First-principles data

Ni3C (space group No. 182), +2.25% (10-10) biaxial strain | r2SCAN | average volume per atom 9.8 A^3/atom
Lu2Pt2O7 (space group Fd-3m), -2.4% biaxial strain in the (111) plane | PET-OMAD-S (machine-learned potential) | average volume per atom 11.2 A^3/atom
Ni5CdP (space group No. 123) | r2SCAN | average volume per atom 12.1 A^3/atom
In2ZnSiO4 (space group No. 12), +4.5% (001) biaxial strain | r2SCAN | average volume per atom 12.9 A^3/atom
Lu2Co3NiSi4 (space group No. 24) | PET-OMat-S (machine-learned potential) | average volume per atom 14.3 A^3/atom
BaSrScFeO6 (space group No. 216) | r2SCAN | average volume per atom 12.4 A^3/atom
LaBiH2I4 (space group C2/m) | r2SCAN+D3(BJ) | average volume per atom 29.2 A^3/atom
Na3TaSeTe3 (space group No. 160) | PBEsol | average volume per atom 29.6 A^3/atom